HfO₂/SiO₂ bilayer on (001)-oriented Si₀.₅Ge₀.₅ epitaxially strained to the Si lattice, added F atom (bonded to 1 Si at 1.61 Å; 1.0 Å into the amorphous SiO2 from the Si0.5Ge0.5/SiO2 interface at the channel's upper face) at a Si dangling bond (backed by two Si and one Ge) with added F (charge 0; 0.2 Å into the amorphous SiO2 from the Si0.5Ge0.5/SiO2 interface at the channel's upper face) in a stack by HSE06 hybrid DFT (remark: one small model of the interface; the alloy is an ordered stand-in) => IAO partial charge on F in the ground state -0.54 e
SiO2 on relaxed Si0.25Ge0.75(001), added F atom (bonded to 1 Ge at 1.75 Å; 1.0 Å into the amorphous SiO2 from the interface) at a Ge dangling bond (backed by two Ge and one Si) with added F (charge 0; 0.2 Å into the amorphous SiO2 from the interface) in a stack by HSE06 hybrid DFT (remark: one small model of the interface; the alloy is an ordered stand-in) => IAO partial charge on F in the ground state -0.53 e
Al2O3 on As-terminated In0.5Ga0.5As(001), added F atom (bonded to 1 Al at 1.71 Å; 0.8 Å into the amorphous Al2O3 from the interface) at an As dangling bond (backed by one As, one Ga and one In) with added F (charge -1; spin moment 1 μB; 0.2 Å into the In0.5Ga0.5As from the interface) in a stack by HSE06 hybrid DFT (remark: one small model of the interface; the alloy is an ordered stand-in; the passivant doesn't stay bonded at the defect; the defect has rebonded away from its first site) => IAO partial charge on F in the ground state -0.60 e